Calculated properties

With PBEsol, we obtain for Si: silicon with 3 O and 1 Si added, structure 8c9d5a an energy relative to the starting structure of -1.82 eV.